Calculated properties

Ru3Sc2Y2H2 (I4/mmm) by r²SCAN → mass density 6.52 g/cm^3, formation energy with respect to competing phases 67 meV per atom, crystal binding energy relative to isolated atoms 4.95 eV per atom, density of states at the Fermi level 0.43 per eV per atom
SnInF3 (R-3) by optB86b-vdW → mass density 4.43 g/cm^3, formation energy with respect to competing phases 75 meV per atom
Ca2NiPt (Pm-3m) by r²SCAN → mass density 6.78 g/cm^3, formation energy with respect to competing phases 210 meV per atom, crystal binding energy relative to isolated atoms 4.04 eV per atom, density of states at the Fermi level 0.32 per eV per atom
ThTeF2 (I-4m2) by r2SCAN+D4 → mass density 7.05 g/cm^3, formation energy with respect to competing phases 65 meV per atom
HgBaI (P-3m1), no spin by vdW-DF-cx → mass density 6.34 g/cm^3, density of states at the Fermi level 0.264 per eV per atom
Ba2GaSbO6 (Fm-3m) by r²SCAN → mass density 7.11 g/cm^3, formation energy with respect to competing phases -8 meV per atom, crystal binding energy relative to isolated atoms 5.04 eV per atom
Zn2Au2Th (I4/mmm) by PBE → mass density 12.14 g/cm^3, formation energy with respect to competing phases 17 meV per atom, crystal binding energy relative to isolated atoms 3.39 eV per atom, density of states at the Fermi level 0.52 per eV per atom
Zn3BN3 (P6_3/mmc) by r2SCAN+rVV10 → mass density 5.13 g/cm^3, crystal binding energy relative to isolated atoms 4.04 eV per atom
SnPtY (P-62m) by r²SCAN → mass density 10.30 g/cm^3, formation energy with respect to competing phases -154 meV per atom, crystal binding energy relative to isolated atoms 5.54 eV per atom, density of states at the Fermi level 0.30 per eV per atom
RhTh (Pm-3m) by r2SCAN+rVV10 → mass density 12.54 g/cm^3, formation energy with respect to competing phases 276 meV per atom, crystal binding energy relative to isolated atoms 6.83 eV per atom, density of states at the Fermi level 0.80 per eV per atom
LuGa2 (Imma) by PBEsol → mass density 9.38 g/cm^3, density of states at the Fermi level 0.46 per eV per atom
CrVO4-type InPO4 by PBEsol → mass density 4.76 g/cm^3 [lab value: density = 4.828 g/cm³ (orthorhombic)]
LuMg3 (I-43m) by r²SCAN → mass density 4.21 g/cm^3, formation energy with respect to competing phases 60 meV per atom, crystal binding energy relative to isolated atoms 2.34 eV per atom, density of states at the Fermi level 0.57 per eV per atom
WTaRbO6 (Ima2) by r²SCAN → mass density 6.45 g/cm^3, crystal binding energy relative to isolated atoms 6.45 eV per atom
Hf3InS6 (P-31m) by r²SCAN → mass density 5.27 g/cm^3, crystal binding energy relative to isolated atoms 5.51 eV per atom, density of states at the Fermi level 0.306 per eV per atom
Hf5Ga2N6 (R-3m) by r²SCAN → mass density 10.82 g/cm^3, crystal binding energy relative to isolated atoms 6.60 eV per atom, density of states at the Fermi level 0.193 per eV per atom
Pd5Ga7 (R-3m) by r²SCAN → mass density 8.86 g/cm^3, formation energy with respect to competing phases 26 meV per atom, crystal binding energy relative to isolated atoms 3.90 eV per atom, density of states at the Fermi level 0.26 per eV per atom
CaAl6 (P42/mnm) by PBEsol → mass density 2.49 g/cm^3, density of states at the Fermi level 0.32 per eV per atom
CsLaOs4P4 (P4/mmm) by PBE → mass density 9.20 g/cm^3, formation energy with respect to competing phases -1 meV per atom, crystal binding energy relative to isolated atoms 5.84 eV per atom, density of states at the Fermi level 0.41 per eV per atom
Pd2ScSi2 (I4/mmm) by r²SCAN → mass density 6.52 g/cm^3, formation energy with respect to competing phases -4 meV per atom, crystal binding energy relative to isolated atoms 5.15 eV per atom, density of states at the Fermi level 0.52 per eV per atom
FePrSi3 (I4mm), no spin by r²SCAN → mass density 5.62 g/cm^3, density of states at the Fermi level 0.385 per eV per atom
CeTc2 (Fd-3m) by PBE → mass density 9.95 g/cm^3, formation energy with respect to competing phases 63 meV per atom, crystal binding energy relative to isolated atoms 6.10 eV per atom, density of states at the Fermi level 2.53 per eV per atom
CeP2O7 (Pa-3) by r²SCAN → mass density 3.01 g/cm^3, formation energy with respect to competing phases 8 meV per atom, crystal binding energy relative to isolated atoms 5.85 eV per atom
InPS4 (I-4) by r2SCAN+rVV10 → mass density 3.16 g/cm^3, formation energy with respect to competing phases 1 meV per atom, crystal binding energy relative to isolated atoms 3.57 eV per atom [lab value: density = 3.16 g/cm³ (tetragonal)]